First-principles data

## chalcopyrite AgInSe₂ (space group I4̄2d, no. 122)
r2SCAN+D3(BJ) results
ΔEf: -0.51 eV per atom
experiment: formation enthalpy -241.8 kJ/mol

## Al5N4 (space group R-3m)
r2SCAN+D3(BJ)-ATM results
ΔEf: -1.21 eV per atom